DFT results

monoclinic HfO2 (space group P21/c), Si on Hf's site, net spin 1 μB at charge -1 and 0 μB at charge -2 by DD-r2SCAN (remark: such values missed their lab check) => reorganisation energy λ for q = -1, starting at the q = -2 equilibrium geometry 1.30 eV, S (q = -1, from the q = -2 geometry) 25, effective harmonic phonon energy of the q = -1 potential energy curve in the -1/-2 configuration coordinate diagram 48 meV, reorganisation energy λ for q = -2, starting at the q = -1 equilibrium geometry 1.10 eV, S (q = -2, from the q = -1 geometry) 22, effective harmonic phonon energy of the q = -2 potential energy curve in the -1/-2 configuration coordinate diagram 43 meV
β-Si3N4, Ti in an interstitial position (Ti_{i}), net spin 1 μB at charge -1 and 0 μB at charge -2 by DD-r2SCAN (remark: one charge is never the lowest (negative U); a lower electronic state was found; such values missed their lab check) => reorganisation energy λ for q = -1, starting at the q = -2 equilibrium geometry 1.25 eV, S (q = -1, from the q = -2 geometry) 26, effective harmonic phonon energy of the q = -1 potential energy curve in the -1/-2 configuration coordinate diagram 42 meV, reorganisation energy λ for q = -2, starting at the q = -1 equilibrium geometry 1.13 eV, S (q = -2, from the q = -1 geometry) 21, effective harmonic phonon energy of the q = -2 potential energy curve in the -1/-2 configuration coordinate diagram 46 meV